DFT results

| Formula | Symmetry | System | experimental value | Functional | Remark | Result |
|---|---|---|---|---|---|---|
| Cs3RbC4N4 | Fmm2 | - | - | N12 | - | ω_max(Γ) of the simulation cell 2169 cm⁻¹; enthalpy of mixing ΔH_mix from the Pmmn end members RbCN and CsCN 3.329 meV/atom |
| MgPb3SeSTe2 | Pm | - | - | HLE17 | - | me* 0.48 mₑ |
| ZrWMo2Si8 | P4/mmm | - | - | PET-OMat-S (machine-learned potential) | - | bulk modulus B0 180 GPa |
| Pd2CuSn | I4/mmm | -4.5% biaxial strain in the (010) plane, other dimensions held | - | HSE | without LO-TO splitting | highest-frequency Γ mode without LO–TO splitting 237 cm⁻¹ |
| TiTaMoAl | #216 | - | - | GGA-PBEsol | - | mean atomic volume 16.0 Å³/atom |
| CsRb2BiF6 | #146 | +1% (0001) biaxial strain | - | r²SCAN | - | calculated E_gap 5.29 eV |
| SrO | #216 | using the BaO cell parameters | unstrained SrO (cubic, Fm-3m): static permittivity 13.3 | r²SCAN | - | static dielectric constant ε0 9.0 |
| CdSiN2 | #166 | using the CdCN2 cell parameters | - | rSCAN | - | electronic density of states near the Fermi level (within about 0.2 eV) 0.144 states/eV per atom |
| BaPtBiO6 | #149 | +1% strain along [11-20], no Poisson relaxation | - | r²SCAN | - | lowest zone-centre optic mode frequency (negative when imaginary) 86.61 cm⁻¹ |
| RbZnInBr6 | #149 | - | - | vdW-DF3-opt2 | - | mean atomic volume 33.8 Å³/atom |
| TaNb2Au3 | #123 | using the TaNb2Rh3 cell parameters | - | r²SCAN | - | calculated E_gap 0.00 eV |
| TiGeSi | C2/m | on the lattice of MoGeSi | - | r²SCAN | - | ⟨dNN⟩ 2.622 Å; average of the 10 shortest interatomic distances from the Ti site 2.665 Å |
| HfWMo2Te8 | #5 | - | - | HISS+SOC | - | calculated E_gap 0.00 eV |
| LaCo2Ga | #166 | - | - | HSE | - | net spin moment 0.92 μ_B/atom |
| KNa5H4F2 | #8 | - | - | GGA-PBEsol | - | static dielectric constant ε0 9.0 |
| LiPt2Au9 | #164 | - | - | MACE-MPA-0 (machine-learned potential) | - | arithmetic mean of the Voigt and Reuss shear moduli 30.41 GPa; E_VRH 84.85 GPa; C11 190.8 GPa; C12 118.1 GPa; C13 103.9 GPa; C33 180.5 GPa |
| Ba3MgSe4 | #221 | - | - | N12-SX | - | calculated E_gap 1.01 eV |
| D03 Ta3W | Fm-3m | - | - | DFT-LDA | without LO-TO splitting | highest-frequency Γ mode without LO–TO splitting 187 cm⁻¹ |
| Mg2ZnP2 | #156 | - | - | r²SCAN | - | mean atomic volume 18.2 Å³/atom |
| Cd2Zn3Se2Te3 | #160 | - | - | M06-SX | - | calculated smallest direct gap 1.167 eV |
| AlPt2Si2 | C2/m | - | - | HSE | - | lowest zone-centre optic mode frequency (negative when imaginary) 49.87 cm⁻¹ |
| BaZrSb2O8 | #164 | - | - | GGA-PBEsol | - | C33 87.50 GPa; C44 18.14 GPa; ν (Hill average) 0.331; longitudinal wave velocity of the polycrystalline aggregate 4.384 km/s; S-wave velocity of the polycrystalline material 2.204 km/s; ΘD (elastic) 281.8 K |
| GaB2P3 | #156 | +1.6% (0001) biaxial strain | - | PET-MAD-S 1.6 (machine-learned potential) | - | E_strain 6.284 meV/atom; average in-plane stress (σxx + σyy)/2 (tensile > 0) 4.288 GPa |
| In3AsSb2 | #156 | - | - | PET-OMAD-S (machine-learned potential) | - | bulk modulus B0 45 GPa |